Calculated properties

According to harmonic transition-state theory on r2SCAN+rVV10//rev-vdW-DF2, the reaction Mo(PF3)6* → Mo(PF3)5* + PF3* on Mo(110) precovered with 6.8 O per nm² (1.75 nm² cell) (remark: the same calculation in rev-vdW-DF2 missed its lab check on clean surfaces' barriers) has a log10 of the forward rate constant in s⁻¹ (200 °C) of -2.5, a log10 of the forward rate constant in s⁻¹ (300 °C) of 0.4, a log10 of the forward rate constant in s⁻¹ (400 °C) of 2.4 and a log10 of the reaction probability per collision from the gas (300 °C, if the layer doesn't block it) of -10.4.

According to r2SCAN on r2SCAN+rVV10 geometries, an O atom (bonded to Si and Ge of the surface) of reacted RuO4 (split into O2Ru (on Ge and Si), O (on Ge and Si) and O (on Si)) on (100)-oriented Si0.5Ge0.5 in the 2×1 dimer reconstruction with one chemisorbed Cl at every dimer atom (adsorption density 0.82 nm⁻²) (remark: one random arrangement of the alloy; other products may be lower) has a Bader charge of O (ground state) of -1.46 e, a Bader charge of O (with the core hole, counting its charge) of -0.88 e and an adsorbate's gain of Bader electrons with the core hole (which overstates the charge transfer) of 0.41.